compound	space group	case	theory	remark	result	measured
Ag₃Sn	P6₃/mmc, #194	-	TM	doubtful: it includes the strain energy of another functional's geometry	ΔHf -0.08 eV atom⁻¹	Ag3Sn (ε, Pmmn): formation enthalpy = -16.7 kJ/mol (298 K, nominal composition Ag0.744Sn0.256, tin solution calorimetry)
Sb₄MnSe₈	R3̄m, #166	in the unit cell of Ti₄MnSe₈	HSE06	-	largest local spin magnetic moment μ_spin 4.019 μ_B	-
Ti₃N₂O	C2/m, #12	in the unit cell of Ti₃C₂O	PBEsol	-	Debye temperature from elastic wave velocities 789.2 K	-
InGa₂B₂As₅	R3m, #160	-	MACE-MPA-0 (machine-learned potential)	-	C44 27.14 GPa; ν_VRH 0.314; empirically estimated Vickers hardness 4.307 GPa; polycrystalline longitudinal elastic wave velocity vl 4.525 km s⁻¹; transverse sound velocity vt of the polycrystalline aggregate 2.356 km s⁻¹; Debye temperature from elastic wave velocities 284.4 K	-
Mg2InSbO6	R3	-1% uniaxial strain along [0001]	PBEsol	-	cell volume per atom 11.2 Å³/atom	-
La4RhCu3	Pmm2	-	r²SCAN	-	computed band-gap energy 0.00 eV	-
Ni₆InO₈	Fm3̄m, #225	-	r²SCAN	-	magnetic moment per atom 0.07 μ_B/atom	-
Cs₂SiH₆	Fm3̄m, #225	+1% [001] uniaxial strain	PBEsol	-	electron effective mass m* 0.42 m₀	-
Nb2TaVSn4Sb4	I4mm	-	r²SCAN	-	mean density of states in a window of roughly ±0.4 eV centred on EF 0.318 states/eV per atom	-
Sc₃Ga₂Al₃P₈	Cmm2, #35	-	r²SCAN	-	cell length a 7.915 angstrom; lattice parameter b 7.919 angstrom; lattice parameter c 11.48 angstrom; ρ 2.784 g/cm³; avg. NN distance rNN 2.412 angstrom; distance from aluminum to the closest atom in its first coordination shell 2.375 angstrom	-
Sn₂Si₅C₆Ge	R3m, #160	under 7.5 GPa	r²SCAN	-	cell volume per atom 12.6 Å³/atom	-
TiVNi8	Pmmm	-	SevenNet-l3i5 (machine-learned potential)	-	shear modulus (VRH average) 62.80 GPa; E_Hill 169.7 GPa; ν_VRH 0.351; polycrystalline longitudinal elastic wave velocity vl 5.763 km s⁻¹; transverse sound velocity vt of the polycrystalline aggregate 2.760 km s⁻¹; Debye temperature from elastic wave velocities 410.0 K	-
y-Y₂Si₂O₇	-	under +2.25% shear between [001] and [010]	PBEsol	-	computed band-gap energy 5.17 eV	-
TaWCo₄Al₂	P4/mmm, #123	-	PBEsol	-	magnetic moment per atom 0.49 μ_B/atom	-
Mn₇Pb	Fm3̄m, #225	in the unit cell of Mn₇Ge	LDA	-	mean density of states in a window of roughly ±0.2 eV centred on EF 1.998 states/eV per atom; near-EF spin polarization 6.71 %; largest local spin magnetic moment μ_spin 2.317 μ_B	-
LaMoN₃	P2₁/m, #11	ε_biax = -1% in the (001) plane	PBEsol	-	cell volume per atom 16.4 Å³/atom	-